The etch step (*O)Si(OH)3 + H2O(g) → *OH + Si(OH)4(g) (H2O breaking the last Si-O back bond; once the site has reacted with 2 H2O) on a-SiO2 (1.4 free OH nm⁻²) (Si site, reactant r(Si-O) = 1.62, 1.63, 1.63, 1.64 Å, rupture of the 1.64 Å bond, A_cell = 1.45 nm²) was studied in HSE06-D3(BJ)//r2SCAN+rVV10 (remark: one patch of a glass that a learned potential made; one site of one small amorphous model; the surface is metastable, as it has a lower form), where its computed electronic band gap of the thin slab prior to the step, with surface states included equals 7.07 eV, its highest occupied level of the slab relative to the vacuum level before reaction equals -9.01 eV, its E_LUMO − E_vac of the slab before reaction equals -1.94 eV, its computed thin-slab band gap including surface states at the transition state equals 6.69 eV, its computed electronic band gap of the thin slab model at the end of the step, including surface states, with any evolved gas removed equals 7.02 eV and its position of the slab's highest occupied electronic level after the step and loss of any gaseous product (vacuum level set to zero) equals -8.66 eV.
Within r²SCAN, Ir impurity in cubic WN (Pm-3m, no. 221) (chemical-potential range limited by precipitation of the pure elements or by vacancies forming spontaneously, without other compounds as competing phases) (remark: not checked against measurements) is found to have an equilibrium activation energy for diffusion by the interstitial mechanism, relative to its most stable site (W-rich limit) of 5.89 eV and an equilibrium activation energy for diffusion by the interstitial mechanism, relative to its most stable site (N-rich limit) of 6.84 eV.
Within rev-vdW-DF2, C2H5 on Cp-precovered Mo(110) (2.3 Cp/nm²) (supercell area of 1.75 nm²) is found to have a net charge of the adsorbed species by Bader analysis of -0.55 e, a work function change upon adsorption, ΔΦ of -0.05 eV and a harmonic ν_max of the adsorbate of 3009 cm^-1.
Within r2SCAN on r2SCAN+rVV10 geometries, an isolated slab with 8 metal-atom layers built from bulk antipolar Pbca HfO2 in the (210) orientation (top and bottom surfaces each with 6 H2O added per 73 Å², Miller indices of the 10.0 × 5.2 × 5.0 Å cell) (remark: the same calculation in r2SCAN+rVV10 missed its lab check) is found to have a surface energy σ (mean of both faces, relative to the crystal and free H2O at 0 K) of -0.34 J/m^2 and a reaction energy per H2O taken up by the bare film (negative if exothermic) of -1.624 eV.
The mean spectrum of 8 random O atoms in amorphous Ga-Zn oxide (Ga:Zn = 2:1) (defect-free, quenched sample 6, 1 eV broadening, energy scale calibrated to ZnO's measured peak) was studied in r2SCAN with a full core hole (remark: not checked against measurements; a learned potential made the glass), where its oxygen K-shell absorption cross-section σ at the spectrum's only peak equals 1.09 Mb.
A Cl atom (in Cl4Si2; bonded to Si, and to La of the surface; one of 2 alike) of reacted Si2Cl6 (split into Cl4Si2 (on La and O) and 2 × Cl (on La)) on pristine (0001) facet of hexagonal-phase La2O3 (adsorbed at an areal density of 0.83/nm²) was studied in r2SCAN on r2SCAN+rVV10 geometries (remark: other products may be lower; a little less sure, as it converged slowly), where its final-state Bader charge of Cl, including the core-hole charge equals -0.01 e and its screening electrons gained by the adsorbate with the core hole (Bader count, which overstates charge transfer) equals 0.17.
Al on Ge's site next to Bi on Ge's site in diamond-cubic Ge (Fd-3m) (at the measured lattice, charge 0, C3v symmetry, local vibrational mode: the 2nd highest of 2, mainly a stretch of Bi-Al) was studied in r²SCAN, where its ω_harm equals 319 cm^-1 and its harmonic mode frequency ω (64-site supercell, Brillouin zone sampled at one point) equals 308 cm^-1.
Within ωB97M-V//ωB97X-D3(BJ), the gas-phase ligand exchange Rh(EtCp)(chd) + AlH3 → RhH(chd) + AlH2(EtCp) (chd: 1,3-cyclohexadiene) (remark: not checked against measurements) is found to have a singlet TS enthalpy at 298 K with respect to the isolated reactants (step 1 of 2) of 11.1 kJ mol⁻¹.
Within r2SCAN with semicore states, a Ga atom (bonded to 4 O at 1.84 to 1.92 Å) (the lower in coupling of 2 such) in a-In–Ga–Zn–O with cation ratio In:Ga:Zn = 2:3:1 (melt-quench model no. 6, without defects) (remark: such values missed their lab check; a learned potential made the glass) is found to have a ⁷¹Ga quadrupolar coupling constant C_Q of 21.7 MHz.
interstitial H near the interface of Al2O3 on In-terminated InP(001) (0.7 Å into the amorphous Al2O3 from interface 2, the lower cation-terminated (001) face of InP against Al2O3, bonded to 1 O at charge +1, bonded to 1 In at charge -1) was studied in HSE (remark: one site in one model; includes a wider rearrangement of the stack; the H stays a proton, with its electrons on the stack's own atoms; its depth differs with its charge; this method missed its lab check), where its effective correlation energy U (negative for negative-U behavior), charge state 0 equals -1.46 eV.
The reaction Zr* + N2H4(g) → Zr(N2H4)* at a top Zr atom (originally bonded to 6 F) on β-phase ZrF4(100) (1.54 nm² supercell) was studied in RPBE//r2SCAN+rVV10 (remark: not checked against measurements; a state may be metastable), where its ΔE of ligand uptake equals -0.76 eV.
Nickel on the aluminum site in rhombohedral perovskite LaAlO3 (in the q = +1 charge state) was studied in r²SCAN (remark: such values missed their lab check, which had only other elements), where its initial-state EB(defective) − EB(pristine) for La 3d, averaged over 8 atoms 3.3 Å from the defect center equals 0.09 eV and its initial-state EB(defective) − EB(pristine) for Al 2p, averaged over 2 atoms 3.8 Å from the defect center equals 0.23 eV.
Within r2SCAN+rVV10, the band of the rock of CH3 bonded to Al (the lower in wavenumber of 2 such; 2 modes per cell) at the reacting site after the step O-H* + AlMe3 → O-AlMe2* + CH4 on a-InGaZnO4 terminated by OH at an areal density of 6.9 nm⁻² (1.2 nm² surface cell) (remark: such values missed their lab check in r2SCAN+rVV10; one small patch, and a learned potential made the glass; the product may have lower forms) is found to have a harmonic vibrational frequency (intensity-weighted average) of 602 cm^-1 and a harmonic frequency of the deuterated isotopologue (D replacing H) of 458 cm^-1.
A neutral Sb atom on N's site in clean (11-20) surface of GaN (1.14 nm² supercell) was studied in HSE06-D3(BJ)//r2SCAN+rVV10 (remark: r2SCAN+rVV10 missed its lab check; includes a rearrangement of the surface), where its E_seg (atomic layer 5 → 2, negative = favorable) equals -1.14 eV and its E_seg (atomic layer 5 → 3, negative if favorable) equals -0.48 eV.
EtCp-covered CoSi2(110) with Co/Si termination (supercell area of 1.21 nm²) was studied in rev-vdW-DF2 (remark: not checked against measurements), where its E_form per adsorbate (mean, 0.8 nm⁻², reference states CH4(g), H2(g)) equals 6.04 eV, its E_form per adsorbate (mean, 1.6 nm⁻², reference states CH4(g), H2(g)) equals 6.08 eV, its E_form per adsorbate (mean, 2.5 nm⁻², reference states CH4(g), H2(g)) equals 6.10 eV, its E_form per adsorbate (mean, 3.3 nm⁻², reference states CH4(g), H2(g)) equals 6.37 eV and its E_form per adsorbate (mean, 4.9 nm⁻², reference states CH4(g), H2(g)) equals 6.81 eV.
Within PBEsol on rescaled r2SCAN geometries, a pair of substitutional manganese atoms on the Al sublattice of cubic RuAl (Pm-3m, no. 221) (CsCl structure, 108-atom host supercell) (remark: not checked against measurements; the lone Mn would take another site where the host is poor in Ru) is found to have an Eb of the most stable configuration found (Eb > 0 for attraction) of 0.006 eV.
Within HSE, the yttrium–carbon complex (Y_Al–C_O) in alpha-Al2O3 (R-3c, no. 167) (charge -1, spin 1/2, about C1 symmetry, nucleus: Al with 5 O at 1.85 to 2.04 Å and 1 C at 1.91 Å, 1.91 Å from the atom with the most spin) (remark: the isotropic part lacks core polarization) is found to have a principal ²⁷Al hyperfine coupling of smallest magnitude of -32.7 MHz, an aluminum-27 A-tensor principal value ranked second by magnitude of -40.2 MHz and a principal ²⁷Al hyperfine coupling of largest magnitude of -40.6 MHz.
Within LAK on r2SCAN geometries, an O atom (bonded to 2 In and 2 Zn at 2.03 to 2.20 Å) in amorphous In-Zn mixed oxide with a molar In-to-Zn ratio of 1:1 (melt-quench model no. 7, without defects) (remark: such values missed their lab check; a learned potential made the glass) is found to have a nuclear quadrupole coupling constant C_Q of ¹⁷O of -2.50 MHz.
Within HSE06 ΔSCF, an N atom (bonded to 1 H at 1.02 Å and 2 Si at 1.67 to 1.83 Å; 2.8 Å from the defect's centre; 1.1 Å into the amorphous Si3N4 from the interface) at an N vacancy (charge +1; 2.2 Å into the amorphous Si3N4 from the interface) in a stack of Si3N4-on-silicon system with (111) substrate orientation (remark: atoms' shifts narrowly missed their lab check; one small model of the interface) is found to have a N 1s binding energy shift with respect to the same atom without the defect of 1.23 eV.
Within optB86b-vdW on r2SCAN geometries, vacancy-mediated migration of vanadium in orthorhombic Ni2Si (Pnma, no. 62) (Ni-substitutional, in a pair with V_Ni, axes chosen so that c > a > b) (remark: not checked against measurements) is found to have an impurity–vacancy binding energy (positive if attractive) of 0.13 eV.
V_Ge near the SiO2/Si0.75Ge0.25(110) interface with Si0.75Ge0.25 coherently strained to Si (6.8 Å into Si0.75Ge0.25 from interface 1, 1 Ge/3 Si-bonded site, EF at VBM(Si0.75Ge0.25), Ge reservoir) was studied in r²SCAN (remark: one site in one model; a nearby site is lower; a lower state of another sort isn't counted; not checked against measurements), where its E_f (q = 0) equals 3.57 eV and its E_f (q = -1) equals 3.85 eV.
the gas-phase reaction Zr(N(CH3)2)4 + N2H4 → Zr(N(CH3)2)3(NH2NH) + HN(CH3)2 was studied in ωB97X-D3(BJ), where its ΔS‡(298 K, 1 bar) relative to separated reactants on the singlet surface equals -200.9 J/(mol K) and its zero-point energy of the singlet transition state relative to the separated reactants equals -0.4 kJ mol⁻¹.
Within optB88-vdW on rev-vdW-DF2 geometries, an ordered monolayer of the thiol C6H6S (R-SH → RS* + ½ H2, R = phenyl) on bare Al(111) (4.84 molecules per nm², 2 per cell) (remark: not checked against measurements; noisy by about 0.05 eV) is found to have a WF of the uncoated surface of 4.21 eV.
Within HSE06+D3(BJ)//r2SCAN+rVV10, Nb6 cluster adsorbed on monolayer MoSe2 (best structure from the search, no reaction with the substrate) (remark: the same calculation in r2SCAN+rVV10 missed its lab check; rests on an intact structure that is metastable against reacting with the surface) is found to have an energy required to break up into separate 4- and 2-atom clusters on the surface of 4.40 eV.